* NiCu6Al in P4/mmm, substitutional gold impurity at the copper site (next to 2 Al, 8 Cu and 2 Ni), 1 out of 24: r²SCAN+rVV10+SOC density of electronic states g(E) within roughly 0.4 eV on either side of the Fermi level 0.368 states/eV per atom
* Sc2Rh5ZnB2 in P4/mbm, Se substituting for B, 1 in 8: WC density of electronic states g(E) within roughly 0.4 eV on either side of the Fermi level 0.355 states/eV per atom
* Hf2Nb16C15 in P1, close dopant pair: WC density of electronic states g(E) within roughly 0.4 eV on either side of the Fermi level 0.313 states/eV per atom
* MgIn7La4Pt2Li2 in P1: r2SCAN meta-GGA density of electronic states g(E) within roughly 0.4 eV on either side of the Fermi level 0.597 states/eV per atom